Computed values

formula & case & method & remark & energy referenced to the polar Pca21 structure [meV per formula unit] \\
\hline
antipolar orthorhombic (Pbca) HfO2 with Gd on 6.25% of the cation sites and Ta on 6.25% of the cation sites & stress-free, one quasi-random Hf28Gd2Ta2O64 cell & r²SCAN & not checked against measurements & -15.4 \\
antipolar orthorhombic (Pbca) ZrO2 with Ce on 12.5% of the cation sites, with the dopants clustered on neighbouring sites & Zr28Ce4O64 cell at its equilibrium lattice parameters & LDA & not checked against measurements & -7.3 \\
nonpolar orthorhombic Pbcn HfO2 co-doped with 6.25 cat.% Gd and 3.12 cat.% Ce and charge-compensated by vacancies on 1.56% of the oxygen sites & unstressed, disorder represented by a single Hf29Gd2CeO63 quasirandom cell & r²SCAN & not checked against measurements & 50.9 \\
non-polar orthorhombic (Pbcn) HfO2 with Y on 3.12% of the cation sites and Ta on 3.12% of the cation sites & stress-free, one quasi-random Hf30YTaO64 cell & LDA & not checked against measurements & 119.3 \\